First-principles data

Q: What does HSE06 give for V_Te× (site 5 of 8) in cadmium mercury telluride Cd3Hg5Te8 [Cm, no. 8] (32-atom cell, chemical potentials of the pure elements) (remark: doubtful: it includes the strain energy of another functional's geometry)?
A: The formation energy E_f is 2.08 eV.

Q: What does HSE06 give for V_S× (site 3 of 3) in iron manganese sulfide FeMn2S4 [Cm, no. 8] (28-atom cell, chemical potentials of the pure elements) (remark: doubtful: it includes the strain energy of another functional's geometry)?
A: The formation energy E_f is 1.79 eV.

Q: What does r2SCAN+rVV10 give for Bi_i× in iron bismuth fluoride FeBi2F8 [C2/m, no. 12] (33-atom cell, chemical potentials of the pure elements) (remark: doubtful: it includes the strain energy of another functional's geometry)?
A: The formation energy E_f is 2.81 eV.

Task: estimate the r2SCAN+rVV10 result for V_Ge× (next to 4 Sn) in Ge2Si5Sn3 [Imm2, no. 44] (30-atom cell, chemical potentials of the pure elements).
Answer: formation energy E_f 1.43 eV

Q: What does PET-OMat-S (machine-learned potential) give for a neutral Pd vacancy (next to 2 Ge and 9 Pd) in Pd4Ge [Cmmm] (30-atom cell, Ge-rich)?
A: The formation energy E_f is 0.77 eV.

Q: What does HSE06 give for Cr_Ag× in silver chromium tantalum sulfide Ag2Cr3TaS8 [R-3m, no. 166] (28-atom cell, chemical potentials of the pure elements) (remark: doubtful: it includes the strain energy of another functional's geometry)?
A: The formation energy E_f is -0.63 eV.

Q: What does LDA give for V_As× in AsPSb2Zr4 [P-3m1, no. 164] (32-atom cell, chemical potentials of the pure elements) (remark: doubtful: it includes the strain energy of another functional's geometry)?
A: The formation energy E_f is 4.86 eV.

Task: estimate the rev-vdW-DF2 result for Se_i× in BiSb5Se3Te6 [P3m1, no. 156] (45-atom cell, chemical potentials of the pure elements).
Answer: formation energy E_f 1.13 eV

Q: What does OFR2 give for Ba_i× in barium nickel oxide Ba2NiO4 [I4/mmm, no. 139] (35-atom cell, chemical potentials of the pure elements) (remark: doubtful: it includes the strain energy of another functional's geometry)?
A: The formation energy E_f is -0.08 eV.

Task: estimate the MACE-MPA-0 (machine-learned potential) result for Ru_i× in calcium ruthenium boride CaRuB [P4/nmm, no. 129] (24-atom cell, chemical potentials of the pure elements).
Answer: formation energy E_f 1.25 eV

Task: estimate the r2SCAN+D4 result for a neutral S-on-Se antisite in Ba2Cu2SSe2 [C2/m] (28-atom cell, from the pure elements).
Answer: formation energy E_f -0.15 eV

Task: estimate the r2SCAN result for V_Te× in Br4I2Rb2Te [I4/m, no. 87] (36-atom cell, chemical potentials of the pure elements).
Answer: formation energy E_f 2.40 eV